Computed values

Calculations on a 2D form of NbOS (under an in-plane biaxial strain of -1.2%) with PET-OMat-S (machine-learned potential) yield an E_strained − E_unstrained of 4.361 meV per atom and a mean in-plane 2D stress (positive = tensile) of -2.062 N/m.
With MACE-MPA-0 (machine-learned potential), we obtain for Ga2AlN3 in P3m1 (-1.5% biaxial strain in the (0001) plane, other dimensions held) an E_strained − E_unstrained of 7.018 meV per atom and a ⟨σ_∥⟩ (tension positive) of -6.839 GPa.
With SevenNet-l3i5 (machine-learned potential), we obtain for HfNbTi2O8 in Cm (+1.6% biaxial strain in the (100) plane, other dimensions held) an E_strained − E_unstrained of 7.712 meV per atom and a ⟨σ_∥⟩ (tension positive) of 5.535 GPa.
With PBE, we obtain for ordered NaBr0.25Cl0.75 in Pm-3m (+4.5% biaxial strain in (001), no Poisson relaxation) an E_strained − E_unstrained of 12.47 meV per atom and a ⟨σ_∥⟩ (tension positive) of 1.864 GPa.
With PET-OMat-S+D3(BJ) (machine-learned potential), we obtain for TiLa2O5 in Pnma (+1.6% [100] uniaxial strain) an E_strained − E_unstrained of 1.367 meV per atom and a uniaxial stress (+ tensile, − compressive) of 1.792 GPa.
Calculations on V2NbTa2C5 in Cm (+1.2% shear strain between [100] and [010]) with PET-MAD-S 1.6 (machine-learned potential) yield an E_strained − E_unstrained of 0.974 meV per atom and a σ_shear of 2.574 GPa.
With CHGNet 0.3.0 (machine-learned potential), we obtain for a 2D form of ordered Cd0.5Hg0.5Br2 (+0.8% in-plane uniaxial strain perpendicular to the shortest lattice vector) (remark: doubtful: it relaxed to a cell whose proportions differ from the given one's by over 8%) an E_strained − E_unstrained of 0.058 meV per atom and a uniaxial stress as force per unit width (positive for tension) of 0.043 N/m.
Calculations on δ1-molybdenum mononitride (+0.8% equibiaxial strain in (0001)) with PET-MAD-S 1.6 (machine-learned potential) yield an E_strained − E_unstrained of 1.927 meV per atom and a ⟨σ_∥⟩ (tension positive) of 3.812 GPa.
Calculations on CsCNS in Pnma (+0.5% equibiaxial strain in (001)) with PBEsol yield an E_strained − E_unstrained of 0.014 meV per atom and a ⟨σ_∥⟩ (tension positive) of 0.102 GPa.
With r2SCAN, we obtain for SnPbO2 in R3m (+3% equibiaxial strain in (0001)) an E_strained − E_unstrained of 10.55 meV per atom and a ⟨σ_∥⟩ (tension positive) of 2.897 GPa.
Calculations on Nb2CN in R-3m (-0.8% [0001] uniaxial strain) with PET-MAD-S 1.6 (machine-learned potential) yield an E_strained − E_unstrained of 0.536 meV per atom and a uniaxial stress (+ tensile, − compressive) of -1.987 GPa.
With MACE-MPA-0 (machine-learned potential), we obtain for FeMn3Si4 in R3 (+2% [0001] uniaxial strain) an E_strained − E_unstrained of 4.022 meV per atom and a uniaxial stress (+ tensile, − compressive) of 5.574 GPa.
With PET-MAD-S 1.6+D3(BJ) (machine-learned potential), we obtain for tetragonal LaOBiS2 (-0.75% [110] uniaxial strain) an E_strained − E_unstrained of 0.612 meV per atom and a uniaxial stress (+ tensile, − compressive) of -1.154 GPa.
With r²SCAN+D3(BJ), we obtain for hydrogen in Cmmm (+1.5% shear deformation between [010] and [100]) an E_strained − E_unstrained of 0.017 meV per atom and a σ_shear of 0.020 GPa.
With LDA, we obtain for a 2D form of germanium monophosphide (under an in-plane biaxial strain of +2.25%) an E_strained − E_unstrained of 9.663 meV per atom and a mean in-plane 2D stress (positive = tensile) of 2.117 N/m.
Calculations on GaIn2PAs2 in Cm (-2% equibiaxial strain in (001)) with PBEsol yield an E_strained − E_unstrained of 7.021 meV per atom and a ⟨σ_∥⟩ (tension positive) of -2.266 GPa.